Calculated properties

Formula  System  Method  Remark  Result
β-Si3N4(0001) with 6.0 NH2 and 6.0 NH per nm²  band of the less bonded N-H stretch of hydrogen-bonded NH2 bonded to Hf and Si (one mode per cell) at the reacting site after the step N-H* + HfCl4 → N-HfCl3* + HCl, 1.5 nm² cell  rev-vdW-DF2  such values missed their lab check in r2SCAN+rVV10; the product may have lower forms  band position (harmonic approximation) 3364 cm⁻¹
clean GaAs(110) slab  band of the umbrella of CH3 bonded to N (mixed with the antisymmetric deformation of CH3 bonded to Si; 2 modes per cell) at the reacting site after the step SiMe3(NMe2) → SiMe3* + NMe2*, simulation cell of 1.4 nm²  rev-vdW-DF2  the product may have lower forms  intensity-weighted mean harmonic frequency 1391 cm⁻¹